Crystal; System; Method; Remark; Result
bare AlN (101̄0) substrate; "C atom (in C5H16NSi2; bonded to 3 H and Si; one of 5 alike) of reacted SiMe3(NHSiMe3) (split into C5H16NSi2 (on Al and N) and CH3 (on Al)), coverage 0.59 per nm²"; HSE06 ΔSCF on r2SCAN+rVV10 geometries; "not checked against measurements; other products may be lower"; core-level C 1s binding-energy shift (relative to C bonded to 3 H and Si in gaseous SiMe3(NHSiMe3)) -0.46 eV
activated complex in the gas-phase protolytic reaction between Ta(CH₃)₃Cl₂ and PH₃ that yields Ta(CH₃)₃(PH₂)Cl and HCl; singlet path; ωB97X-D3(BJ); -; "d(Ta–Cl) of the breaking bond 2.87 angstrom; MBO of the breaking Ta–Cl bond 0.36; d(H–P) of the breaking bond 1.86 angstrom; MBO of the breaking H–P bond 0.30; forming Ta–P bond length 2.52 angstrom; Ta–P Mayer bond order (forming bond) 0.91"
Mo(NH₂)(PF₃)₄(ad) → Mo(NH)(PF₃)₄(ad) + H(ad) on β-Mo₂N(001) (Mo/N-terminated); -; optB88-vdW//rev-vdW-DF2; "this method puts whole depositions too far uphill; a bond is so stretched that an adsorbate may be little more than its pieces"; reaction energy for separately adsorbed reactants and products -0.01 eV
diamond cubic silicon; complex formed by a substitutional germanium dopant and a substitutional tellurium dopant, net spin 0 μB at charge +2 and 1 μB at charge +1; DFT (r2SCAN); such energies were too low in their lab check; "vertical emission energy for radiative electron capture at charge state +2 0.34 eV; vertical optical transition energy for electron ionization at q = +1 0.38 eV; photon energy of vertical emission on hole capture at charge +1, if radiative 0.39 eV; vertical absorption energy for exciting a valence band electron to the defect at charge +2 0.44 eV"